Simulation summary

compound & symmetry & system & method & remark & hole mass (harmonic mean over directions) [m_e] \\
\hline
monoclinic Rb$_2$AgTlI$_4$ & P2/m, #10 & - & r2SCAN+rVV10+SOC & - & 1.185 \\
trigonal Mg$_2$Al$_2$Se$_3$Te$_2$ & P-3m1, #164 & - & r2SCAN+D3(BJ) & - & 0.699 \\
tetragonal Ba$_4$SSe$_3$ & P4/mmm, #123 & - & MGGAC & - & 0.638 \\
rhombohedral Mg$_3$ZnSi$_2$O$_8$ & R-3m, #166 & - & PBEsol & doubtful & 1.372 \\
monoclinic Lu$_2$ZrO$_5$ & C2/c, #15 & - & AK13 & doubtful & 2.783 \\
rhombohedral MgZnO$_2$ & R3m, #160 & +2% (0001) biaxial strain, out-of-plane dimension fixed & WC & doubtful & 0.671 \\
NaAlPoTe & Ima2 & - & LDA & doubtful & 0.643 \\
monoclinic HgTlInSnI$_4$ & Cm, #8 & - & r2SCAN & doubtful & 0.385 \\
Zn2AlGaP2O2 & Pc & - & AK13 & - & 1.172 \\
In2AlGaS4 & P1 & - & MGGAC & - & 0.422 \\
CsTlI2 & R3m & - & r2SCAN & doubtful: two programs disagree under PBEsol & 2.042 \\
triclinic Ba$_2$Se$_3$S & P1, #1 & - & r2SCAN & - & 1.219 \\